Crystal & Space group & Case & Method & Remark & Result \\
\hline
TiB2 & P6/mmm & interstitial V & r2SCAN meta-GGA & not checked against measurements; may not be converged with the cell's size & solution energy (against bulk V) 9.94 eV \\
wurtzite zinc oxide & P6$_3$mc, hexagonal & Pt on the Zn site, net magnetization 0 μB (q = 0), 1 μB (q = -1), metastable geometry for q = 0 & HISS & such values missed their lab check & vertical photoionization energy (electron release from charge -1) 1.64 eV; vertical emission energy if radiative (hole capture at charge -1) 1.83 eV \\
HZO (HfZrO$_4$) & Pc, monoclinic & La on the Zr site paired with N on the O site, ordered alloy, ground-state structure in each charge state & HSE06 hybrid DFT & its two charges lie on unlike sites or axes; not checked against measurements & transition level above valence band (+2/+1) 1.85 eV; pressure coefficient of the transition level's height above the valence band (+2/+1) -3 meV/GPa; pressure coefficient of the transition level's depth below the conduction band (+2/+1) 13 meV/GPa \\
4H-silicon carbide & - & Al on the C site, 4H, hexagonal C site, q=+4, 1 unpaired e⁻, Al in a vacancy–interstitial-like position, free-carrier scattering neglected, orientation average & HSE06 (partly with r2SCAN force constants) + T-matrix and Boltzmann transport & the same calculation in r2SCAN missed its lab check on dopants that give free carriers; the defect's scattering is probably a little low; leaves out scattering by the defect's spin or reorientation; rough, as its electronic state depends on the k-points & threshold defect concentration (lowering the lattice thermal conductivity at 300 K by 10%) 1.1e+18 cm⁻³; threshold defect concentration (lowering the lattice thermal conductivity at 300 K by 50%) 2e+19 cm⁻³ \\
Si vacancy with added H near the interface of SiO2 on Si(001) (model 2) & - & at a depth of 2.7 Å in the Si from interface 1 & HSE06 hybrid DFT & one site in one model & net spin moment (charge state +1) 0.00 μB; length of the H atom's shortest bond, to Si (charge state +1) 1.506 Å; intrinsic atomic orbital (IAO) charge of the H atom (charge state +1) -0.10 e \\
InGaZnO$_4$ (amorphous, low density, 4.75 g/cm³) & - & nearest metal to an H on metal at an O vacancy holding two H (charge 0) & r2SCAN ΔSCF & not checked against measurements; a learned potential made the glass; some sites include a lasting rearrangement of the glass & core-level In 3d binding-energy shift (relative to its element's mean in the defect-free film, highest of 6 sites where that is In) 0.31 eV; scatter (1σ) of the core-level In 3d binding-energy shift (over 6 sites where that is In) 0.16 eV; core-level Zn 2p binding-energy shift (relative to its element's mean in the defect-free film, mean over 6 sites where that is Zn) 0.08 eV; core-level Zn 2p binding-energy shift (relative to its element's mean in the defect-free film, lowest of 6 sites where that is Zn) -0.50 eV; core-level Zn 2p binding-energy shift (relative to its element's mean in the defect-free film, highest of 6 sites where that is Zn) 0.41 eV; scatter (1σ) of the core-level Zn 2p binding-energy shift (over 6 sites where that is Zn) 0.35 eV \\
clean 2×1-reconstructed Si(001) & - & reaction Si3H8(g) → SiH(SiH3)2* + H* (dissociative adsorption) at facing atoms of two dimer rows (bare Si and bare Si), simulation box cross-sectional area: 2.36 nm2 & HSE06-D3(BJ)//r2SCAN+rVV10 & not checked against measurements; a state with two lone dangling bonds may have a lower, spin-polarized form & reaction energy (from the separated reactants to the product) -2.63 eV \\
dried amorphous SiO2, with strained, exposed Si and 1.4 free OH per nm² & - & reaction O-H* + Si2Cl6 → O-Si(SiCl3)Cl2* + HCl (first ligand exchange; SiCl3 = trichlorosilyl), 1.45 nm² cell & transition-state theory on r2SCAN+rVV10 & this method missed its lab check on barriers; may bind too strongly, as part of the slab is held; one patch of a glass that a learned potential made & log10 of the rate constant of crossing the barrier in s⁻¹ (from the adsorbed state, 100 °C) -0.1; log10 of the rate constant of crossing the barrier in s⁻¹ (from the adsorbed state, 200 °C) 2.3; log10 of the rate constant of crossing the barrier in s⁻¹ (from the adsorbed state, 300 °C) 3.8; log10 of the rate constant of crossing the barrier in s⁻¹ (from the adsorbed state, 400 °C) 4.9 \\
alpha-Al2O3 & R-3c & Ga on Al's site next to Zn on Al's site, charge 0, spin 1/2, about C1 symmetry, nucleus: Ga with 6 O at 1.89 to 2.09 Å, part of the defect, 4.26 Å from the atom with the most spin & HSE06 hybrid DFT & HSE06, which gave the structure, may spread the hole too far; the isotropic part lacks core polarization & isotropic ⁶⁹Ga hyperfine coupling a -10.2 MHz; axial ⁶⁹Ga hyperfine coupling b (A∥ = a + 2b) 0.24 MHz \\
hydroxylated rutile SnO$_2$(110) with 4.7 terminal and 4.7 bridging OH groups per nm² & - & reaction O-H* + AlMe3 → O-AlMe2* + CH4 (first ligand exchange), slab model with a 1.29 nm² lateral cell & RPBE//r2SCAN+rVV10 & r2SCAN+rVV10 missed its lab check on barriers; other bonds change too; sensitive to the slab's thickness & activation barrier (from the adsorbed state) 0.12 eV; transition-state energy (relative to the separated reactants) 0.15 eV; reverse barrier (from the adsorbed products) 2.07 eV; overall barrier (largest rise from any state to a later one, desorption included) 0.15 eV \\
amorphous GaZnO_x (Ga/Zn = 1/2) & - & O atom (bonded to 2 Ga and 1 Zn at 1.85 to 1.95 Å), no defects, quench #7 & r2SCAN with semicore states & such values missed their lab check; a learned potential made the glass & quadrupole coupling C_Q of ¹⁷O 6.03 MHz \\
monoclinic HfO2 & P21/c & N on O's site next to a vacancy of O, on the O site with 4 Hf neighbours at a mean 2.20 Å and the O site with 3 Hf neighbours at a mean 2.08 Å, net spin 0 μB at charge +1 and 1 μB at charge 0 & DD-r2SCAN & the host also self-traps holes; such values missed their lab check & emission width at 0 K (hole capture at charge 0) 0.51 eV \\
Pb-doped BaTiO$_3$ perovskite (2 Pb replacing Ba per 8 f.u.) & - & single SQS, zero stress, space group Cm, pseudocubic a ≤ b ≤ c & r2SCAN+rVV10 & not checked against measurements; includes local shifts around the defects & mean polar displacement of Ti along a 0.063 Å; mean polar displacement of Ti along b 0.063 Å; mean polar displacement of Ti along c 0.179 Å \\
carbon ingress at the Ni/Si-terminated (010) face of NiSi & - & cell axes b < a < c, 1.7 C per nm², starting at the favoured surface site and ending at the favoured site ≤ 2.15 Å deep & rev-vdW-DF2 & not checked against measurements; the saddle leads to a state with a displaced host atom & overall barrier (without zero-point energy) 1.33 eV; zero-point correction to the barrier -0.04 eV; rate prefactor (300 °C) 8.7e+12 s⁻¹ \\
adsorbed cyclo-C(CH$_2$)CHCHCHCH on the (100) surface of iridium & - & - & rev-vdW-DF2 & - & shortest bond from adsorbate C to surface Ir 2.14 Å; longest C-C bond length within the adsorbate 1.49 Å \\
gaseous Cr(CO)3(OH2) & - & name: aquatricarbonylchromium & ωB97M-V//ωB97X-D3(BJ) & not checked against measurements; a ground state's spin is unsure & adiabatic ionization energy 5.59 eV \\
atomic S on the Si-terminated Mo3Si(110) surface & - & 1.5 S atoms/nm², most stable site & rev-vdW-DF2 & this method missed its lab check on pure metals & adsorption energy (S taken from gaseous H2S minus H2, negative if exothermic) -1.86 eV \\
MoS2 & - & recoiling S atom, 2H polytype, bonded to 3 Mo, 150-atom cell at 0 K, at r2SCAN+rVV10's lattice, kicked along [-0.18 -0.82 1 0.12], 50° from pointing at a bonded neighbour, on a line that passes 0.8 Å from the Mo atom 3.9 Å ahead, one trajectory after a recoil of 24.8 eV & r2SCAN molecular dynamics & - & potential energy over the perfect crystal's (at 3.7 fs) 1.29 eV; potential energy over the perfect crystal's (at 5.61 fs) 2.85 eV; potential energy over the perfect crystal's (at 8.62 fs) 5.79 eV; potential energy over the perfect crystal's (at 11.87 fs) 8.14 eV; potential energy over the perfect crystal's (at 17.8 fs) 10.67 eV; potential energy over the perfect crystal's (at 26.74 fs) 13.99 eV \\
rhombohedral LaAlO3 & R-3c & vanadium (V, which isn't a vacancy) on Al's site, net spin 0 μB at charge +2 and 1 μB at charge +1 & r2SCAN meta-GGA & such barriers missed their lab check, and real ones can be far lower & Marcus capture barrier (electron capture at charge +2) 1.43 eV; classical capture barrier from the configuration-coordinate curves (hole capture at charge +1) 0.11 eV; Marcus capture barrier (hole capture at charge +1) 0.10 eV \\
BCl$_3$ on an initially clean (110) surface of InAs & - & intact molecule, surface coverage 0.64 nm^-2 & r2SCAN+rVV10 & - & shortest bond from adsorbate B to surface As 2.13 Å; largest change in B-Cl bond length on adsorption 0.156 Å \\
adsorbed Al(CH$_3$CH(CH$_2$)CH$_3$)2Cl on the Al–Ru-terminated (110) surface of RuAl & - & - & rev-vdW-DF2 & - & zero-point energy change on adsorption -0.07 eV; net Bader charge on the adsorbate 0.11 e; work function change on adsorption (one adsorbate per 1.77 nm²) -0.42 eV; highest harmonic wavenumber of the adsorbate 3005 cm-1 \\
Ta-terminated (0001) face of θ-TaN & - & ordered monolayer of the thiol C18H38S (R-SH → RS* + ½ H2, R = octadecyl), 5.38 molecules/nm², 2 per cell & rev-vdW-DF2 & - & number of gauche bonds in the tails 0 per cell; mean number of bonds to the surface 3 per molecule; mean bond length from the molecule's S to the surface's Ta 2.53 Å \\
interstitial H in amorphous In2O3 (in cells of 150 atoms) & - & sample-averaged & DD-PBE0 & a learned potential made the glass; not checked against measurements; some of its traps are shallow in r2SCAN, and may ionise in a larger cell & transition level below conduction band (+1/-1, between each charge's most stable site) -0.93 eV \\
c-boron arsenide & - & Cu on the B site, net charge -2 e & r2SCAN + T-matrix & not checked against measurements & lowest resonant phonon-scattering frequency (sharp or broad, from the scattering phase shifts) 3.6 THz \\
α-gallium nitride & - & Mn on the Ga site paired with a Ga monovacancy, charge -3, spin 2, about Cs symmetry, nucleus: Ga with 4 N at 1.90 to 1.95 Å, 3.23 Å from the atom with the most spin & PBEsol on HSE06 geometries & may be spin-contaminated; the isotropic part lacks core polarization & isotropic ⁶⁹Ga hyperfine coupling a 23.0 MHz; axial ⁶⁹Ga hyperfine coupling b (A∥ = a + 2b) 1.12 MHz \\
tetragonal strontium titanate & I4/mcm, tetragonal & Cr on the Ti site, charge -1, spin 3/2, about C1 symmetry, nucleus: O with 2 Ti at 1.89 to 2.03 Å and 3 Sr at 2.71 to 2.78 Å, 4.31 Å from the atom with the most spin, mean of 2 alike & PBEsol on HSE06 geometries & some of the distortion may be the host's own; its structure isn't quite that of the measured centre & isotropic ¹⁷O hyperfine coupling a 0.02 MHz; axial ¹⁷O hyperfine coupling b (A∥ = a + 2b) -0.29 MHz; quadrupole coupling eQVzz/h of ¹⁷O -0.56 MHz; net spin on the atom (in its Voronoi cell) 0.004 electrons \\
BN & F-43m & C on N's site next to Mg on B's site, in its lowest form at each charge & HSE06 hybrid DFT & not checked against measurements & change in formation energy at a hydrostatic volume change of -1.5% (charge 0) 412 meV; change in formation energy at a hydrostatic volume change of +1.5% (charge 0) -407 meV; change in formation energy at +2% biaxial strain in the (001) plane in the most favourable orientation (charge 0) -891 meV; change in formation energy at -1% strain under uniaxial stress along [110] in the most favourable orientation (charge 0) 164 meV; change in formation energy at +1% strain under uniaxial stress along [110] in the most favourable orientation (charge 0) -250 meV \\
bare AlN(10-10) & - & C atom (in C6H14N; bonded to 3 H and C; C-C 1.53 Å; one of 2 alike) of the adsorbed product of the step SiH3(NiPr2) → SiH3* + NiPr2*, coverage 1.08 per nm² & PBEsol ΔSCF on r2SCAN+rVV10 geometries & not checked against measurements; the product may have lower forms & core-level C 1s binding-energy shift (relative to C bonded to 3 H and C in gaseous SiH3(NiPr2)) -0.32 eV \\
O site occupied by C in a stack of amorphous HfO$_2$ between two TiN(001) contacts & - & N = 8.6×10¹³ cm⁻², 2.3 Å from the electrode's outermost plane at interface 1, site with 2 Hf and 1 Ti bonds & r2SCAN meta-GGA & one site in one model; includes another atom's leaving its site & number of Bader electrons that the electrode gains from the defect -0.81; length of the C atom's shortest bond, to Hf 2.060 Å; Bader charge of the C atom -1.87 e \\
clean Mo(110) surface & - & C atom (bonded to H and 2 C, and to Mo of the surface; C-C 1.43 to 1.45 Å, C-surface Mo 2.58 Å; one of 2 alike) of intact adsorbed benzotriazole, adsorbate coverage of 0.89 per nm² & r2SCAN ΔSCF on r2SCAN+rVV10 geometries & not checked against measurements & core-level C 1s binding-energy shift (relative to C bonded to H and 2 C in gaseous benzotriazole, a mean over 2 such atoms, after adding the adsorbate-free surface's work function) -1.32 eV; initial-state part of the C 1s shift (relative to C bonded to H and 2 C in gaseous benzotriazole, a mean over 2 such atoms, after adding the adsorbate-free surface's work function) 1.48 eV; final-state (screening) part of the C 1s shift (relative to C bonded to H and 2 C in gaseous benzotriazole, a mean over 2 such atoms, after adding the adsorbate-free surface's work function) -2.80 eV \\
Ge(100)-(2×1) with the dangling bond of every dimer atom saturated by one Cl & - & surface Ge atom (bonded to 3 Ge, and to N of the adsorbate; 1.8 Å below the adsorbate-free surface's top heavy atom) beside reacted Hf(NMe2)4 (turned into C8H24ClHfN4 (with Cl from the slab, on Ge)), adsorbate coverage of 0.78 per nm² & r2SCAN ΔSCF on r2SCAN+rVV10 geometries & its lab check passed, but had no case like this; a 3p hole stands in for the 3d one; other products may be lower; less sure, as electrons probably drifted into a level that the hole pulls down & core-level Ge 3d5/2 binding energy (from the vacuum level of the adsorbate-free surface, calibrated to one measured line) 35.70 eV; core-level Ge 3d5/2 binding-energy shift (relative to the substrate's own line) 0.46 eV; final-state (screening) part of the Ge 3d5/2 shift (relative to the substrate's own line) 0.18 eV \\
interstitial oxygen near the interface between amorphous SiO$_2$ and monolayer MoS$_2$ & - & 0.1 Å into the monolayer MoS2 from interface 1, bonded to 1 S at charge 0, bonded to 1 S at charge -2, Fermi level at the VBM of monolayer MoS2, against O2 molecules & r2SCAN+rVV10 & one site in one model; a charge may be bound only by the small cell; not checked against measurements & formation energy (charge -1) 1.15 eV \\